Q: What does DFT (r2SCAN) give for Ca$_{2}$Au$_{15}$Bi$_{2}$ (R$\bar{3}$m)?
A: The nearest neighbours (Au–Au) is 2.75 Å, the nearest neighbours (Au–Bi) is 2.97 Å and the nearest neighbours (Ca–Au) is 3.27 Å.

Q: What does DFT (r2SCAN) give for LaScNi$_{10}$ (Pmmm)?
A: The nearest neighbours (Ni–Ni) is 2.36 Å, the nearest neighbours (Sc–Ni) is 2.67 Å and the nearest neighbours (La–Ni) is 2.85 Å.

Task: estimate the DFT (r2SCAN) result for ScHfZr14 (Amm2).
Answer: nearest neighbours (Sc–Zr) 3.04 Å, nearest neighbours (Zr–Zr) 3.04 Å and nearest neighbours (Hf–Zr) 3.07 Å

Task: estimate the r2SCAN+U result for CuCr3(PO4)4 (Pm).
Answer: nearest neighbours (P–O) 1.50 Å, nearest neighbours (Cr–O) 1.87 Å and nearest neighbours (Cu–O) 1.87 Å

Task: estimate the r2SCAN+U+rVV10 result for CoHF$_{3}$ (P2$_{1}$/c).
Answer: nearest neighbours (H–F) 1.00 Å and nearest neighbours (Co–F) 2.01 Å

Task: estimate the DFT (r2SCAN) result for CaAg$_{2}$CuF$_{6}$ (P2$_{1}$/c).
Answer: nearest neighbours (Cu–F) 1.92 Å, nearest neighbours (Ca–F) 2.22 Å and nearest neighbours (Ag–F) 2.35 Å

Q: What does DFT (r2SCAN) give for monoclinic LiSbP₄O₁₂ (C2/c)?
A: The nearest neighbours (P–O) is 1.48 Å, the nearest neighbours (Li–O) is 1.88 Å and the nearest neighbours (Sb–O) is 2.19 Å.

Task: estimate the r2SCAN+U result for monoclinic Tm₂CuB₄O₁₀ (P2₁/c).
Answer: nearest neighbours (B–O) 1.41 Å, nearest neighbours (Cu–O) 1.93 Å and nearest neighbours (Tm–O) 2.17 Å